Q: What does r2SCAN+rVV10 give for the band of the O-H stretch of hydrogen-bonded OH bonded to Si (the higher in wavenumber of 2 such; one mode per cell) at the reacting site before the step O-H* + SiMe3(NEt2) → O-SiMe2(NEt2)* + CH4 on a-SiO₂ with 4.1 surface OH sites per nm² (1.5 nm² supercell) (remark: such values missed their lab check in r2SCAN+rVV10; one small patch, and a learned potential made the glass)?
A: The harmonic frequency ω is 3604 cm-1 and the harmonic frequency with H replaced by D is 2624 cm-1.

Q: What does r2SCAN+rVV10 give for the band of the bend of OH bonded to three La (mixed with the bend of OH bonded to two La; the 2nd highest in wavenumber of 4 such; one mode per cell) at the reacting site before the step O-H* + HfCl4 → O-HfCl3* + HCl on hydroxylated hexagonal La2O3(0001), with 10.0 OH per nm² (1.2 nm² cell) (remark: such values missed their lab check in r2SCAN+rVV10; one of several forms of this termination)?
A: The harmonic frequency ω is 668 cm-1 and the harmonic frequency with H replaced by D is 488 cm-1.

Q: What does r2SCAN+rVV10 give for the band of the Hf-Cl stretch of Cl bonded to Hf (the lower in wavenumber of 2 such; one mode per cell) at the reacting site after the step HfCl4 → HfCl3* + Cl* on bare bixbyite In2O3(111) (1.8 nm² cell) (remark: such values missed their lab check in r2SCAN+rVV10; the product may have lower forms)?
A: The harmonic frequency ω is 345 cm-1.

Q: What does r2SCAN+rVV10 give for the band of the symmetric Ru-C stretch of CH bonded to two C and Ru (one mode per cell) at the reacting site after the step RuCp2 → Ru(C5H5)* + C5H5* on clean Ir(111) (1.0 nm² supercell) (remark: such values missed their lab check in r2SCAN+rVV10; the product may have lower forms)?
A: The harmonic frequency ω is 313 cm-1 and the harmonic frequency with H replaced by D is 301 cm-1.

Task: estimate the r2SCAN+rVV10 result for the band of the bend of OH bonded to Si (5 modes per cell) at the reacting site before the step O-H* + SiMe3(NMe2) → O-SiMe3* + HNMe2 on OH/Si(111) at 1 ML coverage (one OH atop each surface Si) (1.2 nm² supercell) (remark: an idealized termination).
Answer: mean harmonic wavenumber weighted by IR intensity 931 cm-1 and harmonic frequency with H replaced by D 687 cm-1

Q: What does rev-vdW-DF2 give for the band of the bend of OH bonded to two Zn (the higher in wavenumber of 2 such; one mode per cell) at the reacting site after the step O-H* + HfCl4 → O-HfCl3* + HCl on a-InGaZnO₄ with 6.9 surface OH sites per nm² (1.2 nm² supercell) (remark: such values missed their lab check in r2SCAN+rVV10; one small patch, and a learned potential made the glass; the product may have lower forms)?
A: The harmonic frequency ω is 816 cm-1.

Task: estimate the r2SCAN+rVV10 result for the band of the scissor of SH2 bonded to Zn (the higher in wavenumber of 2 such; one mode per cell) at the reacting site after the step S-H* + SiMe3(NMe2) → S-SiMe3* + HNMe2 on ZB ZnS(110) at a coverage of 1 H₂S per top-layer Zn (2/3 as H₂S*, 1/3 as SH* + H*) (1.2 nm² supercell) (remark: the product may have lower forms).
Answer: harmonic frequency ω 1176 cm-1 and harmonic frequency with H replaced by D 840 cm-1

Q: What does HSE06 at r2SCAN's lattice give for a pair made of S incorporated on the O sublattice and an O-site vacancy in wurtzite ZnO in P6₃mc (charge 0, Cs symmetry, local vibrational mode: the highest of 3, in a phonon gap) (remark: its lab check passed, but had no case like this)?
A: The harmonic frequency ω is 361 cm-1.

Q: What does r2SCAN+rVV10 give for a gain peak (mostly the symmetric C-H stretch of CH3 bonded to C; the lower in wavenumber of 2 such) in the infrared difference spectrum (after less before, reacting groups only, field normal to the surface, 20 cm-1 line width) of the step O-H* + GaEt3 → O-GaEt2* + C2H6 on hydroxyl-terminated monoclinic HfO₂(1̄11) with 2.3 terminal and 2.3 bridged OH per nm² (1.3 nm² supercell) (remark: such values missed their lab check in r2SCAN+rVV10; the product may have lower forms)?
A: The harmonic frequency ω is 2960 cm-1.

Q: What does rev-vdW-DF2 give for the band of the antisymmetric N-C stretch of CH3 bonded to N (mixed with the rock of CH3 bonded to N; the lower in wavenumber of 2 such; one mode per cell) at the reacting site before the step NMe2* + H* → HNMe2 (earlier: HNMe2 dissociates at a bond to H) on clean Rh(111) (1.0 nm² supercell) (remark: such values missed their lab check in r2SCAN+rVV10)?
A: The harmonic frequency ω is 990 cm-1.

Task: estimate the rev-vdW-DF2 result for the band of the C-H stretch of CH2 bonded to C and Ru (the higher in wavenumber of 2 such; one mode per cell) at the reacting site after the step Pt(MeCp)Me3 → C9H15Pt* + H* (Pt(MeCp)Me3 dissociates at a C-H bond of the ring's methyl) on Ru(0001), with a quarter layer of O in hcp hollows (2×2) (1.0 nm² cell) (remark: such values missed their lab check in r2SCAN+rVV10; the product may have lower forms).
Answer: harmonic frequency ω 2966 cm-1

Task: estimate the r²SCAN result for C on O's site next to Ca on Zr's site in monoclinic ZrO2 in P21/c (charge +4, at a 3-fold site of O, C1 symmetry, local vibrational mode: the 3rd highest of 4, mostly of atoms other than the defect's C) (remark: its lab check passed, but had no case like this).
Answer: harmonic frequency ω 1103 cm-1